First-principles data

When the reaction C3H9Si* + H2 → C3H10Si + H* at a full inhibitor layer of hexamethyldisilazane (bound by SiMe3(NHSiMe3) + H* → SiC3H9* + SiC3H11N; 2.7 per nm²) on a-Al$_2$O$_3$ (7.2 OH/nm²) (1.11 nm² cell, gas at 10 Pa) is calculated with transition-state theory on r2SCAN+rVV10 (remark: this method missed its lab check on layers' densities and losses; one patch of a glass that a learned potential made; the slab has a lower form; with estimated vibrations), the log10 of the net rate per site in s⁻¹, ignoring competing reactions (150 °C) is -24.5, the log10 of the net rate per site in s⁻¹, ignoring competing reactions (250 °C) is -19.4, the log10 of the net rate per site in s⁻¹, ignoring competing reactions (350 °C) is -15.9 and the log10 of the net rate per site in s⁻¹, ignoring competing reactions (450 °C) is -13.3.
We ran transition-state theory on r2SCAN+rVV10 on the reaction Ru(EtCp)(NC4H4) → Ru(EtCp)* + NC4H4* (Ru(EtCp)(NC4H4) = (ethylcyclopentadienyl)(pyrrolyl)ruthenium) at a full inhibitor layer of acetylacetone (enol) (bound by Hacac → C5H7O2* + ½ H2; 2.5 per nm²), less one molecule per cell, on Ru(0001) (clean surface) (1.57 nm² cell, gas at 10 Pa) (remark: not checked against measurements; the inhibitors move aside, over an unknown barrier; the product can fall back, so it assumes a further step that takes 1 s; with estimated vibrations) and found that its log10 of the net rate per site in s⁻¹, ignoring competing reactions (150 °C) is -0.4, its log10 of the net rate per site in s⁻¹, ignoring competing reactions (250 °C) is -0.6 and its log10 of the net rate per site in s⁻¹, ignoring competing reactions (350 °C) is -2.4.
We ran transition-state theory on rev-vdW-DF2//r2SCAN+rVV10 on the reaction AlMe2(OiPr) → AlC4H10O* + CH3* (AlMe2(OiPr) = isopropoxodimethylaluminium) at a full inhibitor layer of butanethiol (bound by BuSH → C4H9* + S* + ½ H2; 2.7 per nm²) on W(110) (clean surface) (1.48 nm² cell, gas at 10 Pa) (remark: not checked against measurements; from a constrained structure, not a true saddle; the inhibitors move aside, over an unknown barrier; the product can fall back, so it assumes a further step that takes 1 s; the top may be a constrained point on the way into the layer; with estimated vibrations) and found that its log10 of the net rate per site in s⁻¹, ignoring competing reactions (150 °C) is -3.6, its log10 of the net rate per site in s⁻¹, ignoring competing reactions (250 °C) is -3.4 and its log10 of the net rate per site in s⁻¹, ignoring competing reactions (350 °C) is -4.6.
We ran transition-state theory on optB88-vdW//r2SCAN+rVV10 on the reaction O-H* + HfCl4 → O-HfCl3* + HCl at a full inhibitor layer of acetic acid (bound by AcOH + OH* → C2H3O2* + H2O; 5.7 per nm²), less one molecule per cell, on Co native oxide surface model: wurtzite CoO(0001), 5.7 OH/nm², all bridging (1.40 nm² cell, gas at 10 Pa) (remark: not checked against measurements; from a constrained structure, not a true saddle; the products lie above the transition state; this method nearly closes the oxide's gap; with estimated vibrations) and found that its log10 of the net rate per site in s⁻¹, ignoring competing reactions (150 °C) is -1.0, its log10 of the net rate per site in s⁻¹, ignoring competing reactions (250 °C) is 2.2 and its log10 of the net rate per site in s⁻¹, ignoring competing reactions (350 °C) is 3.9.
When the reaction O-H* + Ru(EtCp)2 → O-Ru(EtCp)* + EtCpH (Ru(EtCp)2 = bis(ethylcyclopentadienyl)ruthenium) at a full inhibitor layer of 3-hexyne (bound by hexyne + H* → C6H11*; 2.5 per nm²), less one molecule per cell, on a-HfO$_2$ (6.7 OH/nm²) (1.19 nm² cell, gas at 10 Pa) is calculated with transition-state theory on ωB97M-V//r2SCAN+rVV10 (remark: not checked against measurements; crowded by its periodic images; from a constrained structure, not a true saddle; one patch of a glass that a learned potential made; with estimated vibrations), the log10 of the net rate per site in s⁻¹, ignoring competing reactions (150 °C) is -20.2, the log10 of the net rate per site in s⁻¹, ignoring competing reactions (250 °C) is -16.3 and the log10 of the net rate per site in s⁻¹, ignoring competing reactions (350 °C) is -13.9.
When the reaction MoO2(acac)2 → MoO(acac)2* + O* (MoO2(acac)2 = bis(acetylacetonato)dioxomolybdenum) at a full inhibitor layer of aniline (bound by aniline → C6H6N* + ½ H2; 2.6 per nm²) on Mo(110) (clean surface) (1.54 nm² cell, gas at 10 Pa) is calculated with transition-state theory on r2SCAN+rVV10 (remark: not checked against measurements; from a constrained structure, not a true saddle; the product can fall back, so it assumes a further step that takes 1 s; with estimated vibrations), the log10 of the net rate per site in s⁻¹, ignoring competing reactions (150 °C) is -0.9, the log10 of the net rate per site in s⁻¹, ignoring competing reactions (250 °C) is -1.8 and the log10 of the net rate per site in s⁻¹, ignoring competing reactions (350 °C) is -3.9.
When the reaction SiMe2(NMe2)2 → SiMe2(NMe2)* + NMe2* (SiMe2(NMe2)2 = bis(dimethylamino)dimethylsilane) on Co(0001) (clean surface) (0.84 nm² cell, gas at 10 Pa) is calculated with transition-state theory on r2SCAN+rVV10 (remark: this method missed its lab check on sticking probabilities; crowded by its periodic images; the product can fall back, so it assumes a further step that takes 1 s; with estimated vibrations), the log10 of the net rate per site in s⁻¹, ignoring competing reactions (150 °C) is 0.8, the log10 of the net rate per site in s⁻¹, ignoring competing reactions (250 °C) is -2.3, the log10 of the net rate per site in s⁻¹, ignoring competing reactions (350 °C) is -4.7 and the log10 of the net rate per site in s⁻¹, ignoring competing reactions (450 °C) is -6.4.
When the reaction Ru(EtCp)2 → Ru(EtCp)* + EtCp* (Ru(EtCp)2 = bis(ethylcyclopentadienyl)ruthenium) at a full inhibitor layer of 1-octanethiol (bound by OctSH → C8H17S* + ½ H2; 6.1 per nm²), less one molecule per cell, on Cu(111) (clean surface) (1.48 nm² cell, gas at 10 Pa) is calculated with transition-state theory on optB88-vdW//r2SCAN+rVV10 (remark: not checked against measurements; from a constrained structure, not a true saddle; the final products' energy is unknown; the inhibitors move aside, over an unknown barrier; with estimated vibrations), the log10 of the net rate per site in s⁻¹, ignoring competing reactions (150 °C) is -64.4, the log10 of the net rate per site in s⁻¹, ignoring competing reactions (250 °C) is -52.2 and the log10 of the net rate per site in s⁻¹, ignoring competing reactions (350 °C) is -43.8.
We ran transition-state theory on rev-vdW-DF2//r2SCAN+rVV10 on the reaction O-H* + Ru(EtCp)2 → O-Ru(EtCp)* + EtCpH (Ru(EtCp)2 = bis(ethylcyclopentadienyl)ruthenium) at a full inhibitor layer of ethanol (bound by EtOH + OH* → C2H5O* + H2O; 4.1 per nm²), less one molecule per cell, on a-TiO$_2$ (4.1 OH/nm²) (1.46 nm² cell, gas at 10 Pa) (remark: not checked against measurements; an unconfirmed saddle; one patch of a glass that a learned potential made; the separated products may be too high; with estimated vibrations) and found that its log10 of the net rate per site in s⁻¹, ignoring competing reactions (150 °C) is -22.1, its log10 of the net rate per site in s⁻¹, ignoring competing reactions (250 °C) is -17.4 and its log10 of the net rate per site in s⁻¹, ignoring competing reactions (350 °C) is -14.6.
When the reaction N-H* + AlMe2(OiPr) → N-AlMe(OiPr)* + CH4 (AlMe2(OiPr) = isopropoxodimethylaluminium) on amorphous Si$_3$N$_4$ with surface densities of 4.3 NH$_2$ and 4.3 NH per nm² (1.16 nm² cell, gas at 10 Pa) is calculated with transition-state theory on HSE06-D3(BJ)//r2SCAN+rVV10 (remark: r2SCAN+rVV10 missed its lab check on sticking probabilities; its edge-sharing tetrahedra may be unusually reactive; one patch of a glass that a learned potential made; the slab has a lower form; with estimated vibrations), the log10 of the net rate per site in s⁻¹, ignoring competing reactions (150 °C) is -2.8, the log10 of the net rate per site in s⁻¹, ignoring competing reactions (250 °C) is 0.2, the log10 of the net rate per site in s⁻¹, ignoring competing reactions (350 °C) is 2.0 and the log10 of the net rate per site in s⁻¹, ignoring competing reactions (450 °C) is 1.6.
We ran transition-state theory on r2SCAN+rVV10 on the reaction O-H* + Ru(EtCp)2 → O-Ru(EtCp)* + EtCpH (Ru(EtCp)2 = bis(ethylcyclopentadienyl)ruthenium) at a full inhibitor layer of butanethiol (bound by BuSH + OH* → C4H9S* + H2O; 3.1 per nm²) on a-Ta$_2$O$_5$ (4.7 OH/nm²) (1.27 nm² cell, gas at 10 Pa) (remark: not checked against measurements; from a constrained structure, not a true saddle; one patch of a glass that a learned potential made; the separated products may be too high; the slab has a lower form; with estimated vibrations) and found that its log10 of the net rate per site in s⁻¹, ignoring competing reactions (150 °C) is -11.1, its log10 of the net rate per site in s⁻¹, ignoring competing reactions (250 °C) is -9.4 and its log10 of the net rate per site in s⁻¹, ignoring competing reactions (350 °C) is -8.2.
When the reaction O-H* + MoO2Cl2 → O-MoO2Cl* + HCl at a full inhibitor layer of butylphosphonic acid (bound by BuPO3H2 + OH* → PC4H10O3* + H2O; 3.4 per nm²), less one molecule per cell, on a-SiO$_2$ (4.1 OH/nm²) (1.45 nm² cell, gas at 10 Pa) is calculated with transition-state theory on ωB97M-V//r2SCAN+rVV10 (remark: not checked against measurements; an unconfirmed saddle; one patch of a glass that a learned potential made; the separated products may be too high; the slab has a lower form; with estimated vibrations), the log10 of the net rate per site in s⁻¹, ignoring competing reactions (250 °C) is 0.5, the log10 of the net rate per site in s⁻¹, ignoring competing reactions (400 °C) is 0.3 and the log10 of the net rate per site in s⁻¹, ignoring competing reactions (550 °C) is 0.2.
We ran transition-state theory on r2SCAN+rVV10 on the reaction Ru(EtCp)2 → C14H17Ru* + H* (by C-H scission, on the surface's metal atoms; Ru(EtCp)2 = bis(ethylcyclopentadienyl)ruthenium) at a full inhibitor layer of acetylacetone (enol) (bound by Hacac → C5H7O2* + ½ H2; 3.4 per nm²), less one molecule per cell, on TiN (100), bare (1.78 nm² cell, gas at 10 Pa) (remark: not checked against measurements; a product has no bond to the surface, and might desorb; assumes that the H is carried off; its electronic state is in doubt; with estimated vibrations) and found that its log10 of the net rate per site in s⁻¹, ignoring competing reactions (150 °C) is -15.3, its log10 of the net rate per site in s⁻¹, ignoring competing reactions (250 °C) is -12.5 and its log10 of the net rate per site in s⁻¹, ignoring competing reactions (350 °C) is -10.6.